Relaxed structures from a DFT study of these cases:
- an O vacancy with 2 N in place of 2 O beside it near the interface of amorphous SiO2 on β-Ga2O3(-201)
- an O vacancy near the interface of amorphous SiO2 on β-Ga2O3(-201)

They can include metastable forms and reference structures, such as a clean host or a free molecule. Learned potentials proposed many of the starting structures, and made any amorphous part.

A periodic cell (Ga60N2O153Si33), relaxed in r2SCAN:
248
Lattice="10.5862 0 0 0.3246 10.5813 0 0 0 27.0751" pbc="T T T"
Ga 4.106 6.841 0.33
Ga 8.005 0.596 0.394
Ga 10.278 2.89 0.67
Ga 1.773 4.765 0.709
O 9.796 1.107 0.85
O 3.527 5.165 0.863
O 5.835 7.177 0.915
O 8.06 9.395 0.906
O 1.445 3.026 1.131
O 8.976 6.537 1.074
O 2.079 0.322 1.231
Ga 6.387 8.842 1.34
O 10.773 8.881 1.276
O 6.955 1.648 1.429
O 3.043 8.002 1.404
O 4.131 2.383 1.494
O 6.312 4.48 1.478
O 5.144 10.115 1.531
O 9.087 3.865 1.599
O 0.845 5.982 1.701
Ga 4.576 4.091 2.239
Ga 0.17 0.075 2.293
Ga 7.457 3.241 2.332
Ga 6.602 6.108 2.347
Ga 9.05 8.454 2.279
Ga 5.329 1.214 2.358
Ga 2.491 2.097 2.425
Ga 3.538 9.608 2.436
Ga 1.491 7.544 2.457
Ga 9.712 5.462 2.565
O 7.22 7.994 2.988
O 0.803 1.526 3.324
O 1.72 9.314 3.344
O 9.54 10.05 3.268
O 3 3.677 3.425
O 5.099 5.679 3.411
O 10.065 7.287 3.429
O 3.499 0.742 3.47
O 5.798 2.877 3.476
O 7.972 5.316 3.473
O 6.384 0.093 3.641
O 8.552 2.276 3.67
O 4.558 8.533 3.686
O 0.158 4.379 3.757
O 2.341 6.529 3.808
Ga 8.053 0.6 4.178
Ga 10.247 2.681 4.224
Ga 1.87 4.814 4.271
Ga 4.064 6.872 4.291
Ga 6.215 9.039 4.271
Ga 1.554 9.424 5.244
Ga 3.414 0.939 5.317
Ga 5.604 3.084 5.285
Ga 7.79 5.227 5.319
Ga 9.956 7.328 5.299
O 5.102 1.403 5.867
O 7.293 3.556 5.882
O 9.481 5.659 5.906
O 1.049 7.77 5.869
O 3.233 9.834 5.851
O 0.064 0.048 6.01
O 7.905 0.711 6.048
O 8.739 8.511 6.001
O 2.257 2.151 6.074
O 10.103 2.825 6.092
O 4.454 4.256 6.118
O 1.713 4.928 6.134
O 6.594 6.411 6.056
O 3.869 7.029 6.134
O 6.03 9.153 6.09
Ga 9.405 10.055 7.045
Ga 6.109 0.353 7.101
Ga 0.709 1.56 7.102
Ga 8.322 2.467 7.09
Ga 2.908 3.659 7.143
Ga 10.516 4.559 7.127
Ga 5.065 5.793 7.139
Ga 2.102 6.671 7.118
Ga 7.217 7.925 7.115
Ga 4.241 8.798 7.131
O 9.515 1.229 8.098
O 6.781 1.869 8.128
O 1.13 3.321 8.148
O 0.55 6.095 8.142
O 5.463 7.552 8.132
O 2.688 8.209 8.124
O 7.635 9.675 8.072
O 4.878 10.341 8.109
O 8.946 3.99 8.171
O 3.32 5.438 8.189
O 1.728 0.487 8.322
O 8.241 6.832 8.34
O 10.418 8.966 8.254
O 3.925 2.585 8.376
O 6.087 4.732 8.386
Ga 9.948 7.294 8.825
Ga 5.612 3.03 8.944
Ga 1.518 9.405 8.874
Ga 3.411 0.909 9.001
Ga 7.767 5.161 8.954
Ga 7.423 9.894 9.915
Ga 9.321 1.423 9.961
Ga 1.01 3.432 10.012
Ga 3.204 5.574 10.048
Ga 5.273 7.756 9.981
O 9.138 10.306 10.434
O 6.984 8.173 10.482
O 0.421 1.804 10.581
O 2.673 3.915 10.618
O 5.927 0.433 10.703
O 4.886 6.077 10.677
O 9.812 7.35 10.682
O 4.121 8.955 10.657
O 1.293 9.431 10.701
O 3.124 1.154 10.793
O 5.544 3.234 10.786
O 10.408 4.628 10.811
O 2.048 6.787 10.818
O 8.191 2.581 10.872
O 7.578 5.342 10.869
Ga 8.078 7.151 11.579
Ga 10.215 9.254 11.638
Ga 0.484 6.192 11.713
Ga 8.872 4.059 11.821
Ga 5.817 4.816 11.775
Ga 2.677 8.405 11.754
Ga 1.494 0.742 11.885
Ga 6.476 1.854 11.898
Ga 3.574 2.813 11.963
Ga 4.641 10.485 12.072
O 8.665 8.689 12.573
O 10.45 0.186 12.683
O 4.768 1.652 12.749
O 2.885 10.017 12.713
O 4.253 4.458 12.819
O 0.594 7.855 12.839
O 1.969 2.331 12.922
O 9.189 5.752 12.852
O 1.436 5.161 13.022
O 6.896 3.85 13.144
O 3.6 7.294 13.091
O 9.728 3.072 13.241
Ga 7.376 9.86 13.163
N 7.484 1.013 13.253
Ga 9.225 1.315 13.34
O 6.931 6.759 13.275
N 5.665 9.426 13.253
Ga 3.108 5.645 13.567
Ga 0.852 3.535 13.697
Ga 5.252 7.795 13.787
Si 8.291 6.287 14.133
Si 10.799 7.894 14.43
Si 6.855 3.878 14.801
O 9.267 7.399 14.834
O 0.627 9.356 14.953
O 1.19 6.839 15.142
O 7.804 5.165 15.185
O 0.659 4.102 15.433
O 9.261 0.599 15.511
O 5.371 4.073 15.456
O 4.99 7.143 15.46
O 7.487 2.596 15.559
O 3.007 5.278 15.603
Si 1.331 5.453 15.938
Si 0.417 10.48 16.078
O 1.151 1.117 16.274
Si 8.027 1.323 16.36
O 3.11 2.912 16.383
Si 4.061 4.208 16.37
Si 4.92 8.023 16.776
O 3.965 9.361 16.761
O 6.863 0.332 16.881
O 6.454 8.462 17.139
Si 2.092 2.025 17.271
O 0.878 5.771 17.43
O 0.356 9.627 17.436
O 8.863 1.742 17.673
O 4.384 4.654 17.898
O 4.264 7.213 18.035
Si 6.771 9.789 18.001
O 3.107 1.092 18.091
O 8.057 4.143 18.203
Si 3.822 10.128 18.199
O 1.257 2.892 18.364
Si 4.828 5.934 18.828
O 6.434 6.108 18.836
Si 10.731 6.239 18.791
O 9.111 6.424 18.76
O 5.359 10.108 18.791
Si 8.407 2.715 18.862
Si 0.955 9.226 18.892
O 2.544 9.507 19.014
O 8 9.537 19.033
Si 7.865 5.455 19.132
O 0.76 7.657 19.211
O 7.044 2.161 19.555
Si 0.579 3.423 19.752
O 0.502 5.042 19.808
O 9.669 2.809 19.861
O 10.557 10.077 19.871
O 4.255 5.894 20.339
Si 9.003 9.788 20.291
O 7.867 4.958 20.67
O 8.103 0.446 21.131
Si 6.92 1.527 21.055
O 1.355 3.016 21.084
O 5.475 0.833 21.272
O 9.084 8.536 21.317
O 3.288 10.251 21.712
Si 4.355 5.575 21.947
Si 7.263 4.329 22.04
Si 4.112 0.788 22.148
O 3.529 2.276 22.135
O 7.281 2.711 22.088
O 5.698 4.706 22.168
Si 2.319 3.307 22.343
O 2.998 4.773 22.34
O 0.863 8.762 22.552
Si 9.801 8.632 22.779
Si 2.143 9.754 22.821
O 4.485 6.858 22.931
O 8.23 4.885 23.198
O 1.175 0.566 23.294
O 9.257 9.983 23.509
O 9.29 7.317 23.579
O 4.517 0.505 23.686
O 1.477 3.068 23.732
O 3.048 9.171 24.022
Si 8.244 6.194 24.151
O 6.705 6.614 24.268
Si 0.917 1.695 24.4
Si 5.199 7.169 24.39
O 5.52 8.754 24.629
Si 4.389 9.878 24.642
O 9.922 1.587 24.739
Si 8.991 0.229 24.9
O 8.704 5.783 25.627
O 4.262 6.683 25.598
O 7.677 0.711 25.674
O 1.666 1.395 25.818
O 9.938 9.691 25.913
O 4.082 10.449 26.126
O 0.224 7.216 26.31
O 1.812 9.346 26.341
Si 2.261 0.144 26.678
O 10.715 4.625 26.725
Si 0.374 8.764 26.702
Si 9.784 6.027 26.782

A periodic cell (Ga60N2O153Si33), relaxed in r2SCAN:
248
Lattice="10.5862 0 0 0.3246 10.5813 0 0 0 27.0751" pbc="T T T"
Ga 4.109 6.84 0.318
Ga 8.002 0.591 0.386
Ga 10.273 2.888 0.651
Ga 1.77 4.764 0.698
O 9.793 1.104 0.846
O 3.524 5.166 0.85
O 5.836 7.175 0.913
O 8.059 9.393 0.908
O 1.438 3.027 1.124
O 8.978 6.536 1.066
O 2.076 0.326 1.232
Ga 6.386 8.84 1.339
O 10.771 8.882 1.275
O 6.951 1.641 1.422
O 3.044 8.003 1.393
O 4.129 2.379 1.483
O 6.308 4.475 1.468
O 5.145 10.113 1.53
O 9.082 3.857 1.589
O 0.846 5.978 1.698
Ga 4.57 4.089 2.224
Ga 0.165 0.075 2.288
Ga 7.453 3.235 2.319
Ga 6.598 6.104 2.338
Ga 9.046 8.456 2.283
Ga 5.327 1.212 2.351
Ga 2.487 2.094 2.411
Ga 1.489 7.547 2.441
Ga 3.538 9.606 2.428
Ga 9.704 5.461 2.55
O 7.216 7.993 2.989
O 0.803 1.523 3.319
O 1.72 9.314 3.337
O 9.537 10.051 3.27
O 2.992 3.677 3.406
O 5.092 5.677 3.394
O 10.057 7.284 3.427
O 3.502 0.742 3.464
O 5.793 2.871 3.468
O 7.967 5.309 3.462
O 6.378 0.092 3.646
O 8.541 2.271 3.665
O 0.145 4.379 3.74
O 4.554 8.535 3.684
O 2.335 6.537 3.799
Ga 8.046 0.597 4.184
Ga 10.238 2.681 4.199
Ga 1.858 4.819 4.237
Ga 4.062 6.869 4.277
Ga 6.212 9.037 4.273
Ga 1.548 9.426 5.232
Ga 3.424 0.932 5.305
Ga 5.602 3.079 5.276
Ga 7.787 5.221 5.306
Ga 9.949 7.324 5.296
O 5.103 1.405 5.886
O 7.292 3.549 5.878
O 9.476 5.652 5.902
O 1.042 7.773 5.866
O 3.226 9.835 5.851
O 0.04 0.042 5.984
O 6.594 6.413 6.032
O 8.732 8.513 5.995
O 7.886 0.711 6.06
O 2.27 2.143 6.077
O 10.1 2.818 6.068
O 4.448 4.271 6.066
O 1.694 4.922 6.099
O 3.868 7.033 6.12
O 6.025 9.158 6.096
Ga 9.397 10.043 7.045
Ga 6.109 0.356 7.133
Ga 0.684 1.566 7.056
Ga 8.303 2.456 7.085
Ga 2.905 3.685 7.101
Ga 10.524 4.545 7.109
Ga 5.072 5.782 7.115
Ga 2.101 6.672 7.09
Ga 7.215 7.92 7.111
Ga 4.248 8.792 7.123
O 9.501 1.219 8.078
O 1.125 3.316 8.145
O 3.294 5.423 8.123
O 0.563 6.076 8.135
O 5.469 7.543 8.114
O 2.704 8.199 8.129
O 7.618 9.667 8.095
O 4.854 10.356 8.115
O 6.785 1.865 8.193
O 8.973 3.943 8.17
O 10.422 8.947 8.245
O 1.679 0.475 8.261
O 3.947 2.645 8.348
O 6.116 4.703 8.332
O 8.261 6.813 8.301
Ga 3.342 0.987 8.844
Ga 9.957 7.271 8.826
Ga 7.797 5.139 8.914
Ga 1.52 9.39 8.858
Ga 5.618 3.052 9.012
Ga 9.335 1.378 9.929
Ga 0.97 3.428 10.021
Ga 3.158 5.53 9.977
Ga 5.327 7.622 9.977
Ga 7.456 9.808 9.968
O 7.031 8.083 10.448
O 9.173 10.261 10.384
O 0.43 1.77 10.539
O 4.857 5.931 10.479
O 2.652 3.883 10.603
O 3.09 1.16 10.661
O 9.877 7.302 10.675
O 1.369 9.43 10.694
O 5.955 0.317 10.835
O 7.692 5.193 10.78
O 2.108 6.774 10.832
O 4.259 8.866 10.751
O 5.597 3.184 10.871
O 10.401 4.587 10.925
O 8.322 2.325 11.22
Ga 8.031 7.033 11.631
Ga 10.268 9.199 11.576
Ga 4.552 10.58 11.644
Ga 0.527 6.189 11.7
Ga 5.771 4.859 11.819
Ga 2.738 8.359 11.817
Ga 1.467 0.727 11.889
Ga 3.537 2.858 12.023
Ga 8.803 4.112 11.954
Ga 6.421 1.761 12.125
O 8.751 8.639 12.459
O 10.404 0.189 12.631
O 6.38 6.409 12.617
O 4.66 1.531 12.739
O 3.01 10.044 12.653
O 0.783 7.877 12.835
O 1.922 2.328 12.897
O 4.195 4.443 12.863
Ga 9.073 1.38 12.964
O 1.447 5.174 13.03
O 8.992 5.95 12.951
O 3.773 7.343 13.133
O 6.947 3.686 13.195
O 9.691 3.094 13.32
N 7.412 0.767 13.452
Ga 3.106 5.722 13.632
Ga 0.829 3.55 13.725
Ga 7.777 9.562 13.721
Ga 5.519 7.4 13.935
Si 8.346 6.65 14.385
Si 0.543 7.913 14.462
N 7.228 7.99 14.479
Si 6.97 3.897 14.846
O 0.875 9.409 14.943
O 9.712 7.328 15.004
O 7.734 5.322 15.145
O 1.607 6.864 15.09
O 0.683 4.183 15.442
O 5.465 3.994 15.504
O 9.23 0.37 15.646
O 7.661 2.631 15.6
O 3.082 5.132 15.643
O 4.757 7.109 15.564
Si 1.446 5.484 15.956
Si 0.47 10.447 16.111
O 1.112 1.163 16.302
Si 8.063 1.274 16.38
O 3.212 2.784 16.434
Si 4.143 4.1 16.409
O 6.811 0.36 16.89
Si 4.81 8.004 16.866
O 3.873 9.356 16.877
O 6.335 8.47 17.217
Si 2.083 2.018 17.306
O 0.889 5.917 17.383
O 0.522 9.544 17.44
O 8.866 1.693 17.721
O 4.425 4.589 17.932
Si 6.718 9.815 18.017
O 4.193 7.169 18.128
O 2.967 1.059 18.232
O 8.085 4.139 18.198
O 1.266 2.975 18.335
Si 3.779 10.122 18.32
O 9.095 6.439 18.726
O 6.43 6.097 18.82
Si 10.716 6.273 18.771
O 5.334 10.174 18.845
Si 8.421 2.711 18.869
Si 4.828 5.885 18.855
Si 0.983 9.205 18.952
O 7.97 9.553 19.025
Si 7.865 5.456 19.117
O 2.566 9.445 19.183
O 0.727 7.656 19.303
O 7.046 2.198 19.575
Si 0.585 3.452 19.74
O 0.487 5.064 19.765
O 10.536 10.101 19.838
O 9.687 2.815 19.868
Si 8.989 9.802 20.269
O 4.282 5.822 20.373
O 7.857 4.974 20.662
O 8.103 0.456 21.125
Si 6.934 1.552 21.068
O 1.38 3.069 21.071
O 5.487 0.875 21.305
O 9.087 8.556 21.306
O 3.309 10.282 21.734
Si 7.285 4.343 22.046
Si 4.377 5.563 21.983
O 7.324 2.725 22.104
Si 4.125 0.82 22.175
O 3.525 2.3 22.167
O 5.72 4.699 22.229
Si 2.315 3.333 22.356
O 3.008 4.791 22.4
O 0.877 8.786 22.534
Si 9.815 8.655 22.76
Si 2.156 9.773 22.823
O 4.509 6.873 22.931
O 8.267 4.914 23.186
O 1.175 0.578 23.304
O 9.271 10.003 23.499
O 9.318 7.344 23.574
O 4.526 0.529 23.714
O 1.451 3.085 23.731
O 3.054 9.185 24.028
Si 8.268 6.221 24.137
O 6.732 6.646 24.259
Si 0.913 1.709 24.404
Si 5.221 7.185 24.388
O 5.527 8.77 24.642
Si 4.394 9.891 24.652
O 9.922 1.591 24.762
Si 8.99 0.232 24.897
O 8.715 5.801 25.615
O 4.284 6.684 25.591
O 7.671 0.711 25.668
O 1.674 1.415 25.82
O 9.919 9.682 25.912
O 4.081 10.452 26.14
O 0.239 7.217 26.314
O 1.8 9.367 26.336
Si 2.258 0.157 26.677
O 10.714 4.626 26.717
Si 0.37 8.769 26.698
Si 9.79 6.032 26.774

A periodic cell (Ga60N2O153Si33), relaxed in r2SCAN:
248
Lattice="10.5862 0 0 0.3246 10.5813 0 0 0 27.0751" pbc="T T T"
Ga 4.101 6.836 0.322
Ga 7.998 0.589 0.387
Ga 10.271 2.885 0.647
Ga 1.769 4.759 0.692
O 9.789 1.103 0.841
O 3.522 5.159 0.848
O 5.831 7.17 0.903
O 8.056 9.388 0.897
O 1.434 3.025 1.123
O 8.976 6.539 1.062
O 2.063 0.328 1.226
Ga 6.383 8.835 1.326
O 10.77 8.879 1.267
O 6.946 1.641 1.415
O 3.033 8 1.385
O 4.123 2.375 1.477
O 6.304 4.473 1.459
O 5.139 10.107 1.517
O 9.077 3.861 1.572
O 0.84 5.976 1.684
Ga 4.569 4.083 2.221
Ga 0.164 0.07 2.283
Ga 5.323 1.207 2.342
Ga 7.451 3.236 2.312
Ga 6.596 6.1 2.331
Ga 9.045 8.446 2.27
Ga 2.483 2.089 2.408
Ga 1.481 7.54 2.44
Ga 3.533 9.6 2.42
Ga 9.705 5.454 2.545
O 7.215 7.984 2.975
O 0.802 1.515 3.316
O 1.717 9.306 3.333
O 9.533 10.044 3.257
O 2.993 3.668 3.406
O 5.089 5.673 3.387
O 10.062 7.279 3.416
O 3.499 0.733 3.453
O 5.792 2.869 3.458
O 7.966 5.3 3.452
O 6.377 0.086 3.628
O 8.545 2.268 3.649
O 0.148 4.368 3.731
O 4.551 8.525 3.67
O 2.332 6.524 3.79
Ga 8.045 0.594 4.166
Ga 10.241 2.671 4.199
Ga 1.859 4.808 4.24
Ga 4.057 6.863 4.271
Ga 6.21 9.03 4.255
Ga 1.55 9.412 5.231
Ga 3.419 0.924 5.295
Ga 5.603 3.076 5.267
Ga 7.792 5.206 5.297
Ga 9.954 7.312 5.285
O 3.23 9.824 5.84
O 5.101 1.397 5.858
O 7.295 3.536 5.867
O 9.485 5.638 5.883
O 1.045 7.759 5.862
O 0.047 0.031 5.982
O 7.897 0.707 6.039
O 6.594 6.401 6.013
O 8.741 8.504 5.976
O 2.267 2.128 6.072
O 10.107 2.797 6.066
O 4.443 4.262 6.061
O 1.697 4.91 6.103
O 3.859 7.025 6.113
O 6.029 9.148 6.074
Ga 9.405 10.036 7.031
Ga 6.11 0.349 7.093
Ga 0.688 1.546 7.067
Ga 8.312 2.437 7.083
Ga 2.906 3.667 7.101
Ga 10.527 4.533 7.1
Ga 5.067 5.778 7.1
Ga 2.1 6.665 7.101
Ga 7.219 7.908 7.082
Ga 4.24 8.784 7.117
O 7.636 9.667 8.048
O 9.501 1.196 8.095
O 1.134 3.293 8.14
O 8.977 3.939 8.133
O 3.301 5.418 8.136
O 0.561 6.065 8.133
O 5.466 7.534 8.088
O 2.692 8.198 8.132
O 4.868 10.343 8.09
O 6.772 1.853 8.156
O 10.421 8.943 8.247
O 1.687 0.457 8.274
O 3.946 2.621 8.337
O 6.107 4.701 8.315
O 8.272 6.8 8.267
Ga 3.36 0.957 8.849
Ga 9.958 7.267 8.81
Ga 7.796 5.122 8.874
Ga 1.509 9.383 8.895
Ga 5.62 3.044 8.981
Ga 5.331 7.643 9.95
Ga 7.465 9.806 9.899
Ga 9.326 1.348 9.969
Ga 1.017 3.377 10.011
Ga 3.185 5.529 9.995
O 7.053 8.079 10.356
O 9.165 10.222 10.43
O 4.884 5.96 10.517
O 0.432 1.738 10.56
O 2.685 3.872 10.598
O 3.105 1.137 10.661
O 7.72 5.187 10.731
O 9.869 7.3 10.676
O 4.231 8.895 10.667
O 1.318 9.408 10.733
O 5.971 0.285 10.804
O 5.574 3.205 10.838
O 2.085 6.764 10.824
O 10.458 4.547 10.9
O 8.212 2.424 10.992
Ga 8.122 7.015 11.501
Ga 0.532 6.151 11.724
Ga 2.739 8.369 11.745
Ga 10.173 9.179 11.694
Ga 4.574 10.567 11.672
Ga 8.86 3.993 11.85
Ga 5.827 4.859 11.821
Ga 1.462 0.7 11.888
Ga 6.499 1.815 11.999
Ga 3.584 2.844 11.997
O 6.532 6.53 12.484
O 8.55 8.575 12.558
O 3.014 10.024 12.649
O 10.424 0.131 12.702
O 4.727 1.541 12.695
O 4.255 4.443 12.848
O 1.963 2.307 12.879
O 9.106 5.753 12.869
O 0.606 7.849 12.859
O 1.508 5.164 13.037
O 3.779 7.349 13.02
O 6.945 3.757 13.185
Ga 7.122 9.625 13.203
N 7.394 0.762 13.302
O 9.724 2.969 13.276
Ga 9.134 1.206 13.383
Ga 3.193 5.736 13.595
Ga 0.855 3.525 13.682
N 6.75 6.626 13.944
Ga 5.377 8.006 13.912
Si 8.398 6.218 14.304
Si 0.336 7.883 14.477
Si 6.975 3.86 14.847
O 9.447 7.317 14.941
O 0.733 9.356 15
O 1.399 6.847 15.101
O 8.142 4.94 15.284
O 0.744 4.115 15.422
O 7.471 2.474 15.534
O 5.502 4.119 15.54
O 4.55 7.522 15.467
O 9.302 0.56 15.559
O 3.099 5.241 15.626
Si 1.426 5.462 15.934
Si 0.489 10.493 16.113
O 1.21 1.145 16.318
Si 8.053 1.277 16.402
O 3.225 2.876 16.447
Si 4.154 4.197 16.407
Si 4.69 8.185 16.875
O 6.882 0.313 16.957
O 3.79 9.547 16.966
O 6.264 8.537 17.174
Si 2.111 2.088 17.325
O 0.879 5.847 17.386
O 0.414 9.667 17.482
O 8.881 1.774 17.691
O 4.413 4.691 17.933
O 4.145 7.259 18.104
Si 6.697 9.808 18.071
O 8 4.171 18.208
O 3.02 1.222 18.333
O 1.222 3.02 18.316
Si 3.75 10.262 18.422
O 9.096 6.449 18.713
Si 4.812 5.994 18.844
O 6.418 6.204 18.807
Si 10.719 6.287 18.755
Si 8.4 2.755 18.864
O 5.323 10.196 18.908
Si 0.927 9.272 18.968
Si 7.832 5.508 19.109
O 7.92 9.482 19.089
O 0.736 7.695 19.223
O 2.492 9.592 19.227
O 7.051 2.17 19.557
Si 0.571 3.497 19.738
O 0.493 5.112 19.792
O 9.662 2.88 19.862
O 10.471 10.106 19.894
Si 8.933 9.778 20.327
O 4.276 5.921 20.367
O 7.816 5.031 20.655
Si 6.908 1.571 21.066
O 1.372 3.081 21.056
O 8.032 0.434 21.167
O 5.443 0.936 21.294
O 9.065 8.528 21.349
O 3.298 10.313 21.743
Si 7.256 4.379 22.033
Si 4.355 5.606 21.971
O 7.312 2.761 22.073
Si 4.106 0.854 22.194
O 3.497 2.329 22.216
O 5.687 4.72 22.208
Si 2.287 3.366 22.355
O 2.98 4.827 22.364
O 0.874 8.795 22.547
Si 9.814 8.651 22.792
Si 2.145 9.795 22.831
O 4.498 6.898 22.94
O 8.242 4.936 23.175
O 1.158 0.6 23.304
O 9.27 10.008 23.506
O 9.323 7.345 23.614
O 4.543 0.536 23.715
O 1.412 3.117 23.723
O 3.053 9.21 24.029
Si 8.257 6.224 24.153
O 6.723 6.659 24.271
Si 0.892 1.733 24.402
Si 5.21 7.197 24.401
O 5.517 8.779 24.666
Si 4.392 9.909 24.659
O 9.903 1.606 24.761
Si 8.981 0.241 24.903
O 8.704 5.783 25.623
O 4.267 6.684 25.592
O 7.659 0.712 25.669
O 1.657 1.432 25.815
O 9.916 9.691 25.912
O 4.069 10.483 26.137
O 0.228 7.221 26.302
O 1.794 9.376 26.325
Si 2.243 0.172 26.671
O 10.717 4.625 26.707
Si 0.367 8.771 26.692
Si 9.789 6.029 26.773
